* low-cristobalite SiO<sub>2</sub>(101) (single-silanol coverage: 4.9 nm⁻²), band of the bend of OH bonded to Si (mixed with the Si-O stretch of OH bonded to Si; 2 modes per cell) at the reacting site before the step O-SiMe3* + GaMe3 → O-GaMe2* + SiMe4 (earlier: SiMe3(NMe2) binds at O-H and loses NMe2 as HNMe2), 1.6 nm² supercell: r2SCAN+rVV10 (remark: such values missed their lab check in r2SCAN+rVV10) harmonic band position averaged over modes with intensities as weights 900 cm⁻¹